{"formula": "LaSc3P4", "sg": "Pm-3m", "xc": "PET-OMAD-S (machine-learned potential)", "bulk modulus K [GPa]": 72}
{"formula": "TaWMoAl", "sg": "F-43m", "xc": "SevenNet-l3i5 (machine-learned potential)", "bulk modulus K [GPa]": 237}
{"formula": "half-Heusler VFeSb", "xc": "PBEsol", "bulk modulus K [GPa]": 179}
{"formula": "HfTiH4", "sg": "P4/mmm", "xc": "LDA", "bulk modulus K [GPa]": 160}
{"formula": "Y2AsPO8", "sg": "I-4m2", "xc": "PET-OMAD-S (machine-learned potential)", "bulk modulus K [GPa]": 135}
{"formula": "orthorhombic silicon disulfide", "sg": "Ibam", "case": "+2.4% uniaxial strain parallel to [100]", "xc": "PBE+D3(BJ)", "bulk modulus K [GPa]": 17}
{"formula": "In2AlNAs2", "sg": "I-4m2", "xc": "PBEsol", "bulk modulus K [GPa]": 79}
{"formula": "AlB2-type YB2", "sg": "P6/mmm", "xc": "PBEsol", "bulk modulus K [GPa]": 173}